DFT results

## Ni₂SnSb [P6̄m2], (112̄0) surface plane, 9.8-Å-thick slab
DFT-HSE06 results
calculated band gap: 0.00 eV

## Co4Pt3 [I4/mmm], (101) surface, 7.9 Å film
r2SCAN+rVV10 results
work function: 4.91 eV

## FrOsF₆ [R3̄], (112̄0) surface plane, 12.1-Å-thick slab
DFT-r2SCAN results
largest spin moment on one atom: 1.674 μB

## ZnIn₂GeO₆ [R3], cadmium at the indium position (site 1 of 2), substituted fraction x = 1/8
TM results
net spin moment of the cell: 1 μB
largest spin moment on one atom: 0.099 μB

## Zr₂Ni₂GeSb [I4̄2d], (110) surface plane, 4.2-Å-thick slab
DFT-HSE06 results
remark: doubtful: it includes the strain energy of another functional's geometry
surface energy: 1.75 J/m²

## Ta₃WC₃ [R3m], neutral interstitial oxygen atom, 28-atom supercell
HISS results
density of states within about 0.4 eV of the Fermi level: 0.275 states/eV per atom

## MoSeTe [P6₃mc], nanosheet, 2 monolayers
DFT-r2SCAN results
remark: doubtful
ionization potential: 5.72 eV

## NiAg₂Al₄ [I4mm]
EAM (force field) results
remark: doubtful: the cell is unstable against strain in DFT
shear modulus (Hill average): 31.36 GPa
Young's modulus (Hill average): 85.04 GPa
elastic constant C11: 164.5 GPa
elastic constant C12: 68.74 GPa
elastic constant C13: 83.29 GPa
elastic constant C33: 104.0 GPa